Within r2SCAN, an O atom (bonded to 3 In and 1 Zn; 2.56 Å from the defect) at an O vacancy (charge 0; the missing O was bonded to 2 In and 2 Zn; nearest metals In at 1.4 Å, Zn at 1.8 Å, In at 2.4 Å, Zn at 2.8 Å and In at 3.8 Å) in amorphous InGaZnO4 (remark: not checked against measurements; a learned potential made the glass; with the core hole its sign may differ) is found to have an initial-state oxygen 1s core-electron binding energy minus its mean value in the film without defects of -0.15 eV and a defect-induced initial-state shift in the O 1s binding energy of the same atom of 0.12 eV.